Calculated properties

Compound; Symmetry; Case; Functional; Remark; Result
trigonal WMoSe2Te2; No. 156; +2.25% equibiaxial strain in (0001); DFT-r2SCAN; doubtful; electron band mass 0.84 mₑ
monoclinic InAl3N4; No. 8; -1% axial strain in the [001] direction; DFT-PBEsol; -; "a-axis length 11.77 Å; b-axis length 3.217 Å; lattice constant c 5.518 Å; mass density 4.514 g/cm³; average nearest-neighbor distance ⟨dNN⟩ 1.918 Å; shortest N–neighbor distance in the first coordination shell 1.857 Å"
tetragonal SrCaZr2O6; No. 123; -; DFT-PBEsol; doubtful; hole conductivity effective mass (directional harmonic mean) 1.270 mₑ
Nb; -; external pressure of 6 GPa; vdW-DF-cx; -; "DOS near EF (about ±0.2 eV) 1.430 states/eV per atom; average Fermi velocity 5.901 10⁵ m/s"
cubic CoSbS; No. 198; -2.4% equibiaxial strain in (001); MACE-MPA-0+D3(BJ) (machine-learned potential); without LO-TO splitting; highest Γ-point phonon frequency 361 cm⁻¹
trigonal HfW2CN2; No. 156; external pressure of 6 GPa; DFT-PBEsol; -; DOS near EF (about ±0.2 eV) 0.423 states/eV per atom
tetragonal CdIn2Se4; No. 111; -; DFT-PBEsol; -; V/N 28.3 Å3/atom
monoclinic Sc2In2Al3N7; No. 8; -2.25% equibiaxial strain in (001); DFT-PBEsol; doubtful; hole conductivity effective mass (directional harmonic mean) 0.513 mₑ
HfTi2Se6; -; sheet; DFT-PBE; -; work function φ 5.22 eV
TiSiO4; F-43m; -; DFT-PBE; doubtful; hole conductivity effective mass (directional harmonic mean) 1.675 mₑ
FeAsS; P21/c; -; DFT-PBE; doubtful; hole conductivity effective mass (directional harmonic mean) 2.246 mₑ
monoclinic Ti4Ta3VC8; No. 12; +1.2% axial strain in the [001] direction; DFT (LDA); doubtful: the average over energy may be far from the value at the Fermi level itself, and can even change the other way; DOS near EF (about ±0.4 eV) 0.349 states/eV per atom